DFT results

At the optB88-vdW//rev-vdW-DF2 level, the reaction CH3NH2* → CH2NH2* + H* on Al/Ir-terminated IrAl(110) (remark: not checked against measurements) shows a reaction energy for separately adsorbed reactants and products of -0.14 eV. At the optB88-vdW//rev-vdW-DF2 level, the elementary step CCHC(C)O* + O* → CCC(C)O* + OH* on Mo(321) (remark: not checked against measurements) shows a reaction energy for separately adsorbed reactants and products of 0.84 eV. At the rev-vdW-DF2 level, the reaction CCCHCCHO* → CCCHCCO* + H* on Cu(111) (remark: not checked against measurements) shows a reaction energy for separately adsorbed reactants and products of 0.55 eV. According to optB88-vdW//rev-vdW-DF2, *SiHCl2 → *SiHCl + *Cl over Ir(111) (remark: not checked against measurements) has a reaction energy for separately adsorbed reactants and products of -0.30 eV. At the r2SCAN+rVV10//rev-vdW-DF2 level, the elementary step CH3C(C)CHC(CH)CH3* + O* → CH3C(CH)CHC(C)CH2* + OH* on Ru(10-15) (remark: not checked against measurements) shows a reaction energy for separately adsorbed reactants and products of 0.12 eV. According to rev-vdW-DF2//r2SCAN+rVV10, the reaction O-H* + MoCp2H2 → O-MoH(C5H5)2* + H2 (MoCp2H2 = bis(cyclopentadienyl)dihydridomolybdenum) at a full inhibitor layer of bis(dimethylamino)dimethylsilane (bound by SiMe2(NMe2)2 + H* → SiC4H12N* + C2H7N; 2.1 per nm²) on amorphous SiO2 surface with an OH density of 4.1 nm⁻² (1.45 nm² cell) (remark: not checked against measurements; one patch of a glass that a learned potential made; the slab has a lower form) has a reaction energy with the products still adsorbed, referenced to the separated reactants of 0.46 eV. According to rev-vdW-DF2, the reaction MoOCl4* + H* → MoOCl3* + HCl* on Si-terminated Mo5Si3(110) (remark: this method puts whole depositions too far uphill; a bond is so stretched that an adsorbate may be little more than its pieces) has a reaction energy for separately adsorbed reactants and products of 0.72 eV. At the rev-vdW-DF2 level, the reaction IrCp(CO)2* → Ir(cyclo[CCHCHCHCH])(CO)2* + H* on Si-terminated IrSi(011) (axes b < a < c) (remark: this method puts whole depositions too far uphill) shows a reaction energy for separately adsorbed reactants and products of -0.51 eV. At the HSE06-D3(BJ)//r2SCAN+rVV10 level, the reaction O-H* + HfCl4 → O-HfCl3* + HCl (first ligand exchange) on OH-covered wurtzite ZnO(0001) with 5.6 bridging OH groups per nm² (1.08 nm² cell) (remark: not checked against measurements; the polar slab has an unscreened field) shows a ΔE_rxn from the separated reactants to the separated products of -2.26 eV and an energy change from the separated reactants to the separated products, at the energetically preferred site found of -2.73 eV. At the RPBE//rev-vdW-DF2 level, the bond-breaking step that turns adsorbed C2H6 into adsorbed C2H5 plus hydrogen adatom on N/Ti-terminated TiN(100) (remark: not checked against measurements) shows a reaction energy for separately adsorbed reactants and products of 1.20 eV. At the rev-vdW-DF2 level, the reaction Cu(hfac)* → Cu* + hfac* on Al-terminated θ-CuAl2(001) (hfac: hexafluoroacetylacetonate) (remark: this method puts whole depositions too far uphill; the surface itself rearranges) shows a reaction energy for separately adsorbed reactants and products of -0.27 eV. According to optB88-vdW//r2SCAN+rVV10, the reaction Ru(PhEt)(Et-chd) → C16H21Ru* + H* (by C-H scission; Ru(PhEt)(Et-chd) = (1-ethyl-1,4-cyclohexadiene)(ethylbenzene)ruthenium) on Cu2O(100) with 5.6 bridging OH per nm² (a model of copper's native oxide) (1.43 nm² cell) (remark: not checked against measurements) has a reaction energy with the products still adsorbed, referenced to the separated reactants of 0.16 eV. According to ωB97M-V//r2SCAN+rVV10, the reaction CH3* → CH2* + H* (decomposition of an adsorbed fragment; the group's H moves to a surface C atom that is bonded to its site) at two bonded surface atoms (Si-CH3 and bare C) on otherwise H-saturated 4H-SiC(11-20) (1.07 nm² cell) (remark: not checked against measurements) has a reaction energy of -0.03 eV. According to r2SCAN+rVV10//rev-vdW-DF2, the dissociation of adsorbed Al(N(CH3)2) into adsorbed Al and adsorbed N(CH3)2 on the Al-terminated RuAl(100) surface (remark: this method puts whole depositions too far uphill) has a reaction energy for separately adsorbed reactants and products of 0.58 eV. At the optB88-vdW//rev-vdW-DF2 level, the decomposition of adsorbed SiClI to adsorbed SiI and adsorbed Cl on the silicon-terminated (10-11) face of hexagonal MoSi2 (remark: not checked against measurements; the surface itself rearranges) shows a reaction energy for separately adsorbed reactants and products of -0.34 eV. According to r2SCAN+rVV10//rev-vdW-DF2, the reaction AlH(N(CH3)2)2* → Al(N(CH3)2)2* + H* on Al/Ni-terminated NiAl(110) (remark: this method puts whole depositions too far uphill) has a reaction energy for separately adsorbed reactants and products of 0.00 eV.